HfRhPdSn (F-43m), neutral Sn-on-Rh antisite, 32-atom cell; DFT (r2SCAN); average displacement of first-nearest-neighbor atoms away from the defect site: 0.160 Å; maximum atomic displacement in the host lattice: 0.421 Å
lutetium zinc oxide Lu<sub>2</sub>ZnO<sub>4</sub> (C2/m), neutral vacancy on the oxygen sublattice (site 2 of 4), 28 atoms per supercell; hybrid DFT (HSE06); average displacement of first-nearest-neighbor atoms away from the defect site: -0.052 Å; maximum atomic displacement in the host lattice: 0.466 Å